According to PBEsol, a neutral Mn vacancy in Ca3MnNiO6 in R-3c (44-atom cell, from the pure elements) (remark: not the ground state) has a formation energy of 7.03 eV.

At the HSE12s level, HfZr2S2Te3Se in Cm shows a density of states within about 0.4 eV of the Fermi level of 0.133 states/eV per atom.

At the PBEsol level, the (0 0 1) surface plane of tetragonal YMnGe in #129 (film 14.3 angstroms in thickness) shows a surface energy of 0.82 J/m2.

According to PBEsol+DMFT, the (1 0 0) surface plane of orthorhombic CoPt<sub>5</sub> in #65 (film 7.7 angstroms in thickness) has a theoretical band gap of 0.00 eV.

According to r²SCAN, the (001) surface of IrAsTe in P213 (15.4 Å film) has a surface energy of 1.14 J/m2.

At the LDA level, an atomically thin sheet of trigonal Nb<sub>2</sub>CSTe in #156 (3L) (remark: doubtful) shows a work function of 6.02 eV.

According to r²SCAN, a neutral As vacancy defect (VAs) (site 3 of 3) in tetragonal Ca<sub>2</sub>Pt<sub>3</sub>CuAs<sub>4</sub> in #115 (30-atom simulation cell) has a mean outward shift of the defect site's first shell of neighbours of -0.555 Å and a largest shift of a host atom of 1.487 Å.

According to HSE06, the (11-20) surface plane of rhombohedral PdAuBi<sub>6</sub> in #148 (film 7.0 angstroms in thickness) (remark: doubtful) has a work function of 4.18 eV.